Calculated properties

Within RPBE//r2SCAN+rVV10, the reaction H* + H* → H2(g) (recombinative desorption) at two neighbouring top atoms (Ga-H and Ga-H) on H-covered In0.25Ga0.75N(0001) (H on three top atoms in four, 1.11 nm² cell) (remark: not checked against measurements; one random arrangement of the alloy) is found to have a reaction energy to the separated products of 1.79 eV, a surface reaction energy excluding product desorption of 1.86 eV and a desorption energy of the volatile product of -0.07 eV.
Within rev-vdW-DF2, the band of the Si-O stretch of O bonded to Mg and Si (the higher in wavenumber of 2 such; one mode per cell) at the reacting site before the step Mg-O-H* + HfCl4 → Mg-O-HfCl3* + HCl (earlier: MgCp2 binds at O-H and loses Cp as CpH, then H2O replaces the grafted group's Cp with OH, releasing CpH) on SiO2(101) (α-cristobalite, 4.9 single silanols/nm²) (1.6 nm² supercell) (remark: other bonds also changed, which the equation doesn't show) is found to have a mean length of the bonds involved in the stretch of 1.586 Å.
a PbTiO3(001) thin-film capacitor (polar tetragonal P4mm phase) with Ru-terminated RuAl(001) electrodes at zero bias (short circuit) (16 cation planes thick, ending in TiO2 below and PbO above, CsCl-type RuAl strained to fit the film, abrupt single-domain model, polarized away from the top interface, planes counted from the interface that the polarization points away from) was studied in r2SCAN+rVV10 (remark: not checked against measurements; the electrode is strained by up to 8.0%), where its layer-resolved out-of-plane cation–anion polar shift (cation layer 1) equals 0.47 Å, its layer-resolved out-of-plane cation–anion polar shift (cation layer 2) equals 0.31 Å, its layer-resolved out-of-plane cation–anion polar shift (cation layer 3) equals 0.42 Å, its layer-resolved out-of-plane cation–anion polar shift (cation layer 4) equals 0.31 Å, its layer-resolved out-of-plane cation–anion polar shift (cation layer 5) equals 0.41 Å and its layer-resolved out-of-plane cation–anion polar shift (cation layer 6) equals 0.31 Å.
A Ga atom (neighbours O at 1.88, 1.92, 1.92 and 1.96 Å; H at 1.69 Å; nearest metal Zn at 2.80 Å; 1.69 Å from the defect) at interstitial H (charge -1; as H on metal; nearest metals Ga at 1.7 Å, Ga at 1.8 Å, Zn at 2.7 Å, Zn at 3.0 Å and Ga at 3.1 Å) in amorphous Ga-Zn oxide (Ga:Zn = 2:1) was studied in HSE06 ΔSCF on r2SCAN geometries (remark: not checked against measurements; a learned potential made the glass; usually not the lowest form at this charge; without the cell's charged background, about 0.2 eV higher per unit of positive charge), where its core-electron binding energy shift ΔCEBE of Ga 2p from the Ga mean in the defect-free film equals -0.55 eV.
Ti-doped polar orthorhombic Hf0.25Zr0.75O2 (Pca2₁) with Ti on 6.25% of cation sites (fully relaxed (zero stress), one Zr23Hf7Ti2O64 SQS realization, single ferroelectric domain, Voigt axes 1 ∥ long lattice vector and 3 ∥ P counted from fluorite) was studied in LDA (remark: not checked against measurements), where its elastic stiffness C11 equals 390 GPa, its elastic stiffness C22 equals 394 GPa, its elastic stiffness C33 equals 376 GPa, its elastic stiffness C23 equals 130 GPa, its elastic stiffness C13 equals 119 GPa and its elastic stiffness C12 equals 156 GPa.
Within LAK on r2SCAN geometries, beta-Ga2O3 (C2/m) containing 3.2×10²¹ iodine atoms per cubic centimeter in place of 5.56% of its oxygen atoms (periodic neutral doping, site next to 3 Ga atoms (1 tetrahedral), host r2SCAN lattice, without spin-orbit coupling) (remark: not checked against measurements) is found to have a rigid-band EF − E_CBM of the pure host at equal electron concentration of 1.880 eV and a rigid-band DOS at EF of the host at the same n-type carrier concentration of 3.6e+21 per eV per cm³.
Within HSE06 on r2SCAN geometries, a Zn atom (bonded to 4 O at 1.87 to 2.06 Å) in amorphous mixed oxide of indium, gallium and zinc in the atomic proportions 3:1:1 (sample 5, generated by quenching, no defect introduced) (remark: such values missed their lab check; a learned potential made the glass) is found to have a QCC C_Q for Zn-67 of 30.2 MHz.
A surface Ge atom (bonded to 3 Ge, and to S of the adsorbate; 0.7 Å below the adsorbate-free surface's top heavy atom) beside intact adsorbed MeSH on clean Ge(100)-p(2×2) with buckled dimers (surface concentration Γ = 0.78 nm⁻²) was studied in r2SCAN ΔSCF on r2SCAN+rVV10 geometries (remark: its lab check passed, but had no case like this; a 3p hole stands in for the 3d one), where its Ge 3d5/2 core-level binding energy (CLBE, from the surface's pre-adsorption vacuum level, aligned to one measured peak) equals 34.11 eV, its Ge 3d5/2 relative binding energy (substrate line set to zero) equals 0.31 eV, its initial-state contribution to the Ge 3d5/2 core-level shift relative to the substrate peak equals 0.22 eV and its final-state contribution to the Ge 3d5/2 core-level shift relative to the substrate peak equals 0.09 eV.
Within CCSD(T)//ωB97X-D3(BJ), gaseous Hf(GeH3)Cl3 (name: trichloro(germyl)hafnium) (remark: not checked against measurements) is found to have an ionization energy without geometry relaxation of 9.73 eV, an ionization energy (adiabatic) of 9.00 eV, a vertical electron affinity of 0.93 eV, an electron affinity E(optimized neutral) − E(optimized anion) of 1.36 eV and a VDE of the anion of 2.05 eV.
An N atom (bonded to N and 3 Ti of the surface) of adsorbed atomic N on (111) face of TiN with NH filling all positions of the missing next nitrogen layer (surface concentration Γ = 1.08 nm⁻²) was studied in r2SCAN on r2SCAN+rVV10 geometries (remark: an idealized termination; a bond of the surface opens), where its ground-state QTAIM charge of N equals -0.97 e, its atoms-in-molecules (AIM) charge on N with the core vacancy present and its charge counted equals -0.98 e and its core-hole-induced increase in the adsorbate's Bader electron count (overestimates CT) equals 1.01.
the reaction Ni(EtCp)2(g) + 4 AlH3(N(CH3)3)(g) → NiAl3(s) + Al(EtCp)(g) + EtCpH(g) + 4 N(CH3)3(g) + 11/2 H2(g) (EtCpH: 1-ethylcyclopentadiene) was studied in rev-vdW-DF2 (remark: this method missed its lab check, putting depositions too far uphill), where its ΔE_rxn (electronic) equals -1.75 eV, its ΔG_rxn (200 °C, each gas at 1 bar) equals -5.75 eV, its ΔG_rxn (300 °C, each gas at 1 bar) equals -6.54 eV and its ΔG_rxn (400 °C, each gas at 1 bar) equals -7.33 eV.
a short-circuited TiN(111)/Hf0.5Zr0.5O2(001)/TiN(111) capacitor with a polar Pca2_1 film and Ti-terminated electrodes (8 cation planes thick, ordered alloy, rock-salt TiN strained to fit the film, abrupt single-domain model, polarization counted from cubic fluorite, with Pt in place of the metal of the electrode's first plane at its top interface, at the bottom electrode) was studied in r2SCAN+rVV10 (remark: this method missed its lab check; an electrode reconstructed; includes any change in the interface's bonding), where its switching-induced shift of the electron injection barrier (P away from minus toward the electrode) equals 0.57 eV and its effective charge-screening length l_eff equals 0.052 Å.
Within RPBE, hafnium dioxide (Pca21) (polar orthorhombic, axes b < c < a, uniaxial tension along [001], other stresses relaxed) (remark: not checked against measurements; the functionals may not fail in the same way; the crystal gives way abruptly) is found to have an engineering tensile strain at peak stress of 5.0 %.
a V_N carrying 2 extra H atoms near the Al2O3/GaN(0001) heterointerface (in the GaN, 4.1 Å away from interface 1 with Al2O3, gallium face (0001)) was studied in HSE06 (remark: one site in one model; one charge is only metastable; this method missed its lab check), where its (+1/0) charge transition level above the VBM of GaN equals 3.28 eV.
Within PBEsol on r2SCAN geometries, a Mo atom occupying a Ti lattice site in titanium monosilicide (Pnma) (remark: not checked against measurements) is found to have a dissolution energy of Mo with elemental bulk Mo and Ti as reference states of 1.02 eV.
Within HISS, a Tc atom occupying a Si lattice site in beta-trisilicon tetranitride (M_tot = 0 μ_B at q = -1, M_tot = 1 μ_B at q = -2) (remark: such values missed their lab check) is found to have a PL FWHM (0 K, hole capture, initial charge -2) of 0.56 eV.
Within ωB97M-V/SMD//B3LYP-D4, the first transition state in the aqueous cleavage of the Ge-O bond of Ge(OH)3-OSiH3 (a cluster model of SiGe's oxide) by OH⁻ (4 further explicit waters, etchant at 1 mol/L, associative path; at this point: Ge-O forms) is found to have a Wiberg bond order between the central Ge and the leaving O of 0.65, an IAO charge on the central Ge atom of 1.72 e, a leaving-oxygen IAO charge of -1.01 e and a Ge-O Wiberg bond order (forming bond) of 0.22.
Within r2SCAN, a Zn atom (bonded to 4 O; 2.54 Å from the defect) at an O vacancy holding two H (charge +2; as one H on metal and a hydroxyl; the missing O was bonded to 2 In and 1 Ga; nearest metals Ga at 1.8 Å, In at 2.3 Å, In at 2.4 Å, Zn at 3.4 Å and Zn at 3.7 Å) in amorphous mixed oxide of indium, gallium and zinc in the atomic proportions 5:1:6 (remark: such values missed their lab check; a learned potential made the glass) is found to have a QCC C_Q for Zn-67 of -10.3 MHz and a ηQ of 0.39.
Within r2SCAN on HSE06 geometries, a Nb atom occupying an Al lattice site in sapphire (aluminium oxide) (charge -1, spin 3/2, about C3 symmetry, nucleus: O with 4 Al at 1.85 to 2.00 Å, 3.23 Å from the atom with the most spin, mean of 3 alike) is found to have a ¹⁷O quadrupole coupling constant of 2.16 MHz and a local spin population from Voronoi analysis of 0.013 electrons.
Within BEEF-vdW + harmonic transition-state theory on rescaled rev-vdW-DF2 geometries and vibrations, outward diffusion of F at the Si/Ti-terminated Ti5Si3(0001) surface (the most weakly bound atom of an adsorbed layer of 4.2 F atoms/nm² (2 per cell), with the others left on the surface, from its most stable site 2.15 to 4.3 Å deep to that up to 2.15 Å deep) (remark: not checked against measurements) is found to have a base-10 logarithm of the rate constant in s⁻¹ at 200 °C of -11.0, a base-10 logarithm of the rate constant in s⁻¹ at 300 °C of -6.9 and a base-10 logarithm of the rate constant in s⁻¹ at 400 °C of -4.0.
Within r2SCAN on r2SCAN+rVV10 geometries, reacted CF3 (split into CF2 (on Ta) and F (on Ta)) on clean, distorted cubic TaN(100) surface (surface concentration Γ = 0.65 nm⁻²) (remark: the thin slab distorts; the surface is metastable, as it has a lower form; other products may be lower) is found to have an electron work function (EWF) with adsorbate of 4.19 eV.
AlH2(CH3) adsorbed on θ-CuAl2(101) (Al/Cu-terminated) was studied in detailed balance with unit sticking on r2SCAN+rVV10//rev-vdW-DF2 (remark: the same calculation in rev-vdW-DF2 missed its lab check on binding energies), where its log10 k_des (s⁻¹) at 200 °C equals -1.6, its log10 k_des (s⁻¹) at 300 °C equals 1.7 and its log10 k_des (s⁻¹) at 400 °C equals 3.9.
Within HISS, a Ga dangling bond (backed by two As and one O) with added O near the interface of Al2O3 on cation-terminated In0.5Ga0.5As(001) (0.4 Å inside In0.5Ga0.5As from interface 1, the cation-terminated top In0.5Ga0.5As (001) surface capped by Al2O3) (remark: one site in one model; a lower structure may be missing; the passivant also bonds to other atoms; includes a wider rearrangement of the stack; the same calculation in HSE06 missed its lab check) is found to have a (+1/-1) charge transition level above the VBM of In0.5Ga0.5As of 0.63 eV.
one Cl atom replacing one O atom in amorphous In-Zn oxide (In:Zn atomic ratio 1:3) (at an O site with original Zn–O bonds of 1.92 and 2.15 Å and In–O bonds of 2.17 and 2.43 Å) was studied in HSE06 (relaxed in HSE06) (remark: a learned potential made the glass; not checked against measurements; one site in one model; includes a lasting rearrangement of the glass), where its ΔE_rxn of O vacancy filling (½Cl2 reference, charge 0 → +1, EF = EC, negative when favored) equals -1.84 eV and its ΔE_rxn of O vacancy filling (½Cl2 reference, charge +2 → +1, EF = EC, negative when favored) equals -1.75 eV.